DFT-r2SCAN predicts that an O atom (bonded to 2 Ga and 1 Zn; 3.39 Å from the defect) at an O vacancy holding two H (charge +2; as one H on metal and a hydroxyl; the missing O was bonded to 3 In and 1 Zn; nearest metals In at 2.0 Å, In at 2.3 Å, In at 2.4 Å, Zn at 2.4 Å and Zn at 3.0 Å) in a-InGaZnO4 (remark: not checked against measurements; a learned potential made the glass; without the cell's charged background, about 0.2 eV higher per unit of positive charge; with the core hole its sign may differ) has an initial-state O 1s binding-energy shift (relative to its element's mean in the defect-free film) of -0.33 eV and an initial-state O 1s binding-energy shift (relative to the same atom without the defect) of 0.26 eV.